Simulation summary

Task: estimate the r2SCAN+SOC result for the (10-10) surface of ZrS in P63/mmc (11.6 Å film).
Answer: calculated band gap 0.00 eV
When bulk ZrS (NaCl type, Fm-3m) is measured, the band gap is 0 eV (a metal, no gap).

Task: estimate the DFT (PBE) result for the (001) surface of epsilon-FeSi in P213 (4.5 Å film) (remark: doubtful: the gap is so narrow that the bands may be crossed or inverted).
Answer: calculated band gap 0.14 eV
As measured, bulk FeSi (cubic, P213) has a band gap of 0.06 eV (approximate, below 100 K; gap closes at higher temperature).